- monoclinic La₄N₂Se₃ (space group C2/m): r²SCAN+rVV10 shifted to the HSE06 gap refractive index at long wavelengths 2.57, electronic permittivity 6.62, refractive index at 589 nm 2.80, birefringence at long wavelengths 0.057, birefringence at 589 nm 0.107, onset of direct absorption at 1 per μm 2.55 eV